Simulation summary

RPBE-D3//r2SCAN+rVV10 run on AlMe3 adsorbed on amorphous SiO2 with 4.1 Si-CH3 per nm², molecular adsorption, coverage 0.69 nm⁻² (remark: not checked against measurements; one small patch, and a learned potential made the glass; at best metastable, as a reacted form is lower in r2SCAN+rVV10) finished: adsorption energy relative to half a TMA dimer in the gas phase = -0.27 eV